DFT results

MACE-MPA-0 (machine-learned potential) predicts that HfTiAg (space group P4/nmm) has a Hill shear modulus of 42.61 GPa, a VRH Young's modulus of 113.2 GPa, an elastic constant C11 of 181.9 GPa, an elastic constant C12 of 55.24 GPa, an elastic constant C13 of 98.06 GPa and an elastic constant C33 of 124.7 GPa.

EAM (force field) gives TiW4Ta3 (space group Pmm2, #25) a Hill shear modulus of 86.43 GPa, a VRH Young's modulus of 227.3 GPa, a Voigt-Reuss-Hill Poisson ratio ν_VRH of 0.315, a longitudinal sound velocity v_l (polycrystalline) of 4.494 km s⁻¹, a polycrystalline shear wave velocity of 2.336 km s⁻¹ and a Debye temperature from elastic wave velocities of 300.5 K.

Stillinger-Weber (force field) predicts that Hg2Zn4TeSSe4 (space group C2) has a Hill shear modulus of 25.55 GPa, a VRH Young's modulus of 67.66 GPa, a maximum zone-centre vibrational frequency of the computational cell of 410.0 cm^-1, a mixing enthalpy with respect to Imm2 HgZn2SSe2 and Imm2 HgZn2TeSe2 of 4.645 meV per atom, a Voigt-Reuss-Hill Poisson ratio ν_VRH of 0.324 and a longitudinal sound velocity v_l (polycrystalline) of 3.936 km s⁻¹.

PET-OMAD-S (machine-learned potential) predicts that Al3In3N5Sb (space group Cm, #8) has a Hill shear modulus of 45.71 GPa, a VRH Young's modulus of 121.4 GPa, a maximum zone-centre vibrational frequency of the computational cell of 715.2 cm^-1, a Voigt-Reuss-Hill Poisson ratio ν_VRH of 0.328, a longitudinal sound velocity v_l (polycrystalline) of 5.587 km s⁻¹ and a polycrystalline shear wave velocity of 2.827 km s⁻¹.